Computed values

SmSI(0001) on AlN(10-10) by r2SCAN+rVV10 -> W_sep 0.293 J m⁻², minimum atom–atom distance between film and substrate 3.14 Å, interface dipole potential step ΔV -0.438 eV
CsHgF3(100) covered by AlF3(10-14) by r2SCAN+rVV10 with HSE06 band edges -> valence band discontinuity ΔE_v (positive if higher in the film) -3.64 eV, conduction band discontinuity ΔE_c (positive if higher in the film) 4.78 eV
orthorhombic Cr5B6 [Cmmm] by DFT (r2SCAN) -> enthalpy of formation -0.39 eV atom⁻¹
BaAg5(0001) on HfB12(111), coincidence cell 2 by r2SCAN+rVV10 -> minimum atom–atom distance between film and substrate 2.26 Å